amorphous Si2N2O surface with 1.7 NH2/nm², 3.4 OH/nm² and 3.4 NH/nm², etch step (*NH)(*O)SiF2 + HF(g) → (*NH)SiF3 + *OH (HF breaking the Si-O back bond, with a neighbouring group of the surface as the proton's relay; once the site has reacted with 1 HF), reacting Si with initial Si–F 1.58, 1.60 Å, Si–O 1.62 Å and Si–N 1.68 Å, 1.62 Å bond cleaved, 1.18 nm² supercell / rev-vdW-DF2//r²SCAN+rVV10 (remark: not checked against measurements; its edge-sharing tetrahedra may be unusually reactive; one patch of a glass that a learned potential made; one site of one small amorphous model; the surface is metastable, as it has a lower form) / energy of reaction (infinitely separated reactants to product): -0.10 eV
aqueous conversion of [Fe(C2H3O2)2(H2O)4] (octahedral, quintet, ligand bound by 2 carboxyl O) to [Fe(C2H3O2)2(H2O)3] (octahedral, quintet, ligand bound by 3 carboxyl O), balanced by liquid water; ligand, in any protonation state: acetate / ωB97M-V/SMD//B3LYP-D4 with no outer waters (remark: not checked against measurements) / standard Gibbs energy change at 25 °C: -4.3 kJ mol⁻¹